Computed values

amorphous InGaZnO4 of low density (5.24 g/cm³), O atom (bonded to 4 In; to 3 In without the defect; 3.18 Å from the defect) at an O vacancy (charge 0; the missing O was bonded to 1 In, 1 Ga and 1 Zn; nearest metals Zn at 1.6 Å, Ga at 1.8 Å, In at 2.5 Å, Zn at 2.6 Å and In at 3.1 Å) by LAK on r2SCAN geometries (remark: such values missed their lab check; a learned potential made the glass) -> electric quadrupole coupling constant C_Q of the O-17 nucleus -3.55 MHz